FePt5 [P4/mmm], up-up-down spin configuration | r2SCAN | net magnetic moment μ 0.21 Bohr magnetons per atom